Calculated properties

- Ca2AuGe2(010) surface [C2/m, No. 12], 8.9 Å film: GGA-PBEsol density of states within about 0.2 eV of the Fermi level 0.424 states/eV per atom
- HfZr2NbN4(11-20) surface [R-3m, No. 166], 8.0 Å film: optB88-vdW density of states within about 0.2 eV of the Fermi level 0.575 states/eV per atom
- VWAsP [Pmn21, No. 31]: GGA-PBEsol density of states within about 0.2 eV of the Fermi level 0.606 states/eV per atom
- Ta2WMn [Fm-3m], (110) surface, 4.4 Å film: HSE density of states within about 0.2 eV of the Fermi level 0.802 states/eV per atom
- HfRhNiZn(100) surface [I-4m2, No. 119], 8.1 Å film: HSE density of states within about 0.2 eV of the Fermi level 0.442 states/eV per atom
- Zr2Si [I4/mmm], (100) surface, 3.9 Å film: r²SCAN+rVV10 density of states within about 0.2 eV of the Fermi level 1.267 states/eV per atom
- Co6Cu [C2/m]: GGA-PBEsol density of states within about 0.2 eV of the Fermi level 1.037 states/eV per atom, spin polarisation near the Fermi level -69.94 %, shear modulus (Hill average) 104.2 GPa, Young's modulus (Hill average) 271.4 GPa, largest spin moment on one atom 1.654 μB, Poisson's ratio (Hill average) 0.302
- Y5Ir2 [C2/c], (001) surface, 10.6 Å film: DFT-LDA density of states within about 0.2 eV of the Fermi level 1.008 states/eV per atom
- Ru4PdSi5(110) surface [P4/mmm, No. 123], 8.2 Å film: GGA-PBEsol density of states within about 0.2 eV of the Fermi level 0.420 states/eV per atom
- C40 TaSi2 [P6422], (11-20) surface, 7.9 Å film: GGA-PBEsol density of states within about 0.2 eV of the Fermi level 0.515 states/eV per atom
- MgZrZn2(110) surface [Fm-3m, No. 225], 20.7 Å film: GAM density of states within about 0.2 eV of the Fermi level 0.429 states/eV per atom
- AgCu7(110) surface [P4/mmm, No. 123], 3.7 Å film: r²SCAN+D3(BJ) density of states within about 0.2 eV of the Fermi level 0.305 states/eV per atom